DFT results

* YInSe3 (R3m): G0W0 from r2SCAN (with r2SCAN's spin-orbit coupling added) calculated Eg^dir (G0W0+SOC) 1.72 eV, calculated offset of the smallest direct gap above the band gap in G0W0 with SOC 0.00 eV
* B4 MgSe: G0W0 from r2SCAN (with r2SCAN's spin-orbit coupling added) calculated Eg^dir (G0W0+SOC) 4.51 eV, calculated offset of the smallest direct gap above the band gap in G0W0 with SOC 0.00 eV